According to DFT-HSE06, a sheet of CuFeO (P4/nmm, No. 129) (1-layer slab) (remark: not the ground state; doubtful: it includes the strain energy of another functional's geometry) has an enthalpy of formation of -0.6 eV per atom.
According to DFT (LDA), Pb2AlBiO6 (Fm-3m) (remark: doubtful: it includes the strain energy of another functional's geometry) has an enthalpy of formation of -1.7 eV per atom.